r²SCAN, with independent particles gives Al₃RuSi₂Y₃ (P6̄2m, #189) an imaginary refractive index k of the film at 365 nm of 2.96 and a film RI at 365 nm of 3.09.
r²SCAN, with independent particles predicts that SSbSm (P4/nmm, #129) has an imaginary refractive index k of the film at 365 nm of 1.49 and a film RI at 365 nm of 2.79.
r²SCAN, with independent particles predicts that HfTe₅ (Cmcm, #63) has an imaginary refractive index k of the film at 365 nm of 1.76 and a film RI at 365 nm of 2.58.
r²SCAN with the gap of HSE06, with independent particles predicts that LuNiO3 (Pnma) has an imaginary refractive index k of the film at 365 nm of 1.39 and a film RI at 365 nm of 1.80.
r²SCAN+rVV10, with independent particles gives PmSe (P63/mmc) an imaginary refractive index k of the film at 365 nm of 0.60 and a film RI at 365 nm of 2.34.
r²SCAN, with independent particles gives Cu₂La₂Sn (Cmmm, #65) an imaginary refractive index k of the film at 365 nm of 2.43 and a film RI at 365 nm of 2.05.
r²SCAN, with independent particles predicts that B₂Ni₅ (C2/c, #15) has an imaginary refractive index k of the film at 365 nm of 2.26 and a film RI at 365 nm of 2.32.
r²SCAN+rVV10, with independent particles predicts that Ag₂SbTe₃ (Immm, #71) has an imaginary refractive index k of the film at 365 nm of 3.22 and a film RI at 365 nm of 1.56.
r²SCAN+rVV10 with the gap of HSE06, with independent particles predicts that Cu2BeGeTe4 (I-4) has an imaginary refractive index k of the film at 365 nm of 1.39 and a film RI at 365 nm of 3.35.
r²SCAN, with independent particles predicts that tau-boride B₆Co₂₀Ti₃ has an imaginary refractive index k of the film at 365 nm of 3.27 and a film RI at 365 nm of 2.60.
r²SCAN, with independent particles predicts that Al₃PtY₄ (Pmm2, #25) has an imaginary refractive index k of the film at 365 nm of 1.75 and a film RI at 365 nm of 2.21.
r²SCAN+rVV10 with the gap of HSE06, with independent particles gives O₄PbZr (P2/c, #13) an imaginary refractive index k of the film at 365 nm of 0.00 and a film RI at 365 nm of 2.53.
r²SCAN, with independent particles predicts that Ca2Co4Ge3P (P4mm) has an imaginary refractive index k of the film at 365 nm of 2.34 and a film RI at 365 nm of 2.46.
r²SCAN, with independent particles predicts that hcp Sc (P6₃/mmc, #194) has an imaginary refractive index k of the film at 365 nm of 2.30 and a film RI at 365 nm of 1.41.
r²SCAN, with independent particles gives Co₇V (Fm3̄m, #225) an imaginary refractive index k of the film at 365 nm of 3.81 and a film RI at 365 nm of 2.37.
r²SCAN, with independent particles gives MgZrAl2 (P4/mmm) an imaginary refractive index k of the film at 365 nm of 2.71 and a film RI at 365 nm of 2.66.
r²SCAN+U with the gap of HSE06, with independent particles predicts that Mn₂O₅V (C2/c, #15) has an imaginary refractive index k of the film at 365 nm of 0.37 and a film RI at 365 nm of 2.72.
r²SCAN, with independent particles predicts that Heusler Ni2MnGe (Fm-3m) has an imaginary refractive index k of the film at 365 nm of 2.22 and a film RI at 365 nm of 3.16.
r²SCAN+rVV10, with independent particles predicts that TiFeSb (F-43m) has an imaginary refractive index k of the film at 365 nm of 2.71 and a film RI at 365 nm of 3.43.
r²SCAN+D4, with independent particles gives TbHg2 (P6/mmm) an imaginary refractive index k of the film at 365 nm of 2.76 and a film RI at 365 nm of 2.51.
r²SCAN, with independent particles gives Mn₄Si₄Zr₃ (Immm, #71) an imaginary refractive index k of the film at 365 nm of 2.45 and a film RI at 365 nm of 2.79.
r²SCAN, with independent particles predicts that Co₄Ga₃Ti (R3̄m, #166) has an imaginary refractive index k of the film at 365 nm of 2.74 and a film RI at 365 nm of 2.92.
r²SCAN, with independent particles predicts that SbTe₃Y₄ (R3̄m, #166) has an imaginary refractive index k of the film at 365 nm of 1.09 and a film RI at 365 nm of 2.62.
r²SCAN, with independent particles predicts that Fe₂HoSi₂ (I4/mmm, #139) has an imaginary refractive index k of the film at 365 nm of 2.12 and a film RI at 365 nm of 2.70.
r²SCAN+rVV10, with independent particles gives L12-ordered CoPt₃ an imaginary refractive index k of the film at 365 nm of 3.33 and a film RI at 365 nm of 1.68.
r²SCAN, with independent particles gives Al₂MnSi (P6₃/mmc, #194) an imaginary refractive index k of the film at 365 nm of 2.22 and a film RI at 365 nm of 4.40.
r²SCAN, with independent particles predicts that BaGe₂Pt₅ (Immm, #71) has an imaginary refractive index k of the film at 365 nm of 2.25 and a film RI at 365 nm of 2.04.
r²SCAN+rVV10 with the gap of HSE06, with independent particles predicts that Na₂PtTe₂ (Cmc2₁, #36) has an imaginary refractive index k of the film at 365 nm of 1.57 and a film RI at 365 nm of 2.78.
r²SCAN+U with the gap of HSE06, with independent particles gives normal spinel Ga₂MnO₄ an imaginary refractive index k of the film at 365 nm of 0.04 and a film RI at 365 nm of 2.04.
r²SCAN with the gap of HSE06, with independent particles gives Ag2HgSnSeS3 (Cm) an imaginary refractive index k of the film at 365 nm of 0.74 and a film RI at 365 nm of 2.65.
r²SCAN, with independent particles gives Heusler Co₂GaNb an imaginary refractive index k of the film at 365 nm of 3.66 and a film RI at 365 nm of 3.01.
r²SCAN with the gap of HSE06, with independent particles gives P2Te2O9 (Cc) an imaginary refractive index k of the film at 365 nm of 0.00 and a film RI at 365 nm of 2.02.